Calculations on the S–vacancy complex in Ni (space group Fm-3m) (FM, S coordinated by 12 Ni) with RPBE yield an energy quantum of the softest of the three localised sulfur vibrations with the host held fixed of 13 meV, a ħω_2 of S in the frozen host (ω<sub>1</sub> ≤ ω<sub>2</sub> ≤ ω<sub>3</sub>) of 13 meV and an energy of the highest of the three local vibrational modes of S in a frozen host lattice of 16 meV.